## CaBeSbH (#156)
r2SCAN results
E_form: -0.7 eV per atom

## NaLiScMnSe₄ (#10)
PBEsol results
electronic density of states near the Fermi level (within about 0.4 eV): 0.225 states/eV per atom
electron spin polarization in an energy window around EF: 86.62 %
isotropic shear modulus μ (Hill approximation): 24.73 GPa
VRH-averaged elastic modulus E: 63.32 GPa
highest zone-center phonon frequency of the computed cell: 275.1 1/cm
maximum local spin moment: 3.796 Bohr magnetons

## Ba3NP (P63/mmc)
r2SCAN+SOC results
electron band mass: 0.36 m_0

## CoPtSe4 (P2/m), +3% uniaxial strain along [010], other dimensions held
HSE06 results
theoretical energy band gap: 0.0 eV

## AlB₂P₂Sb (#156), on the lattice of GaB2P2Sb
HSE06 results
remark: without LO-TO splitting
highest-frequency Γ mode without LO–TO splitting: 731 1/cm

## Sr₂MgO₂ClBr (#107)
PBEsol results
remark: without LO-TO splitting
highest-frequency Γ mode without LO–TO splitting: 543 1/cm

## Si₂CGe (#156), +1.6% biaxial strain in the (0001) plane
r2SCAN results
strain component in the direction normal to (0001): -0.480 %

## Sc₃N₂ (#164), +1% biaxial strain in the (0001) plane
HSE06 results
lowest optical-branch frequency at the BZ center (negative for an imaginary mode): 152.3 1/cm